DFT results

DFT-PBEsol run on orthorhombic HfTi2GeO8 (Imm2) finished: formation energy from the elements = -2.83 eV/atom